Computed values

According to GGA-PBEsol, polar orthorhombic (Pca21) Hf$_{0.5}$Zr$_{0.5}$O$_2$ with Ce on 6.25% of the cation sites (clamped to the polar phase's (001) plane at +2% biaxial strain, in its own lowest orientation, one quasi-random Hf15Zr15Ce2O64 cell) (remark: not checked against measurements) has an energy relative to the polar orthorhombic Pca2_1 film of -10.9 meV per formula unit.
At the DFT-LDA level, polar orthorhombic (Pca21) ZrO$_2$ with Ba on 3.12% of the cation sites and compensating vacancies on 1.56% of the O sites (clamped to the polar phase's (001) plane at +3% biaxial strain, in its own lowest orientation, one quasi-random Zr31BaO63 cell) (remark: not checked against measurements) shows an energy relative to the polar orthorhombic Pca2_1 film of -24.6 meV per formula unit.
According to DFT-LDA, tetragonal (P42/nmc) ZrO$_2$:Sc with Sc at a cation-site fraction of 6.25% and compensating V_O at an O-site fraction of 1.56% (clamped to the polar phase's (001) plane at 0% biaxial strain, in its own lowest orientation, one quasi-random Zr30Sc2O63 cell) (remark: the same calculation in r2SCAN+rVV10 missed its lab check) has an energy relative to the polar orthorhombic Pca2_1 film of 6.2 meV per formula unit.
At the DFT-LDA level, antipolar orthorhombic (Pbca) Hf$_{0.5}$Zr$_{0.5}$O$_2$ doped with 6.25 cat.% Al, charge-compensated by oxygen vacancies on 1.56% of the O sites (clamped to the polar phase's (111) plane at 0% biaxial strain, in its own lowest orientation, one quasi-random Hf15Zr15Al2O63 cell) (remark: not checked against measurements) shows an energy relative to the polar orthorhombic Pca2_1 film of -2.8 meV per formula unit.